We ran r2SCAN+U on monoclinic Cd₂Mn₃O₈ (space group C2/m) and found that its conduction-band density of states effective mass is 3.19 m_e, its smallest vertical gap to the next band up among states near the conduction band edge is 0.04 eV, its m*_e along the lightest axis is 1.43 m_e, its heaviest principal electron mass is 2.30 m_e, its energy of the next band above the CBM at the same k-point, relative to the CBM is 0.33 eV and its hole density-of-states effective mass is 3.30 m_e.
When triclinic Si₁₂O₂₃ (space group P1) is calculated with DFT (r2SCAN), the conduction-band density of states effective mass is 1.05 m_e, the m*_e along the lightest axis is 0.84 m_e, the heaviest principal electron mass is 1.66 m_e, the energy of the next band above the CBM at the same k-point, relative to the CBM is 0.54 eV, the hole density-of-states effective mass is 10.81 m_e and the smallest principal effective mass of holes is 3.45 m_e.
When rhombohedral Ag₂ZrBr₆ (space group R-3) is calculated with r2SCAN+D4, the conduction-band density of states effective mass is 8.07 m_e, the smallest vertical gap to the next band up among states near the conduction band edge is 0.17 eV, the m*_e along the lightest axis is 1.11 m_e, the energy of the next band above the CBM at the same k-point, relative to the CBM is 0.33 eV, the hole density-of-states effective mass is 9.72 m_e and the minimum splitting between the top two valence bands near the VBM is 0.00 eV.
We ran r2SCAN+rVV10 on tetragonal ScOI (scandium oxyiodide) (space group P4/nmm) and found that its conduction-band density of states effective mass is 5.67 m_e, its m*_e along the lightest axis is 2.07 m_e, its heaviest principal electron mass is 2.43 m_e, its energy of the next band above the CBM at the same k-point, relative to the CBM is 0.09 eV, its hole density-of-states effective mass is 3.62 m_e and its smallest principal effective mass of holes is 0.40 m_e.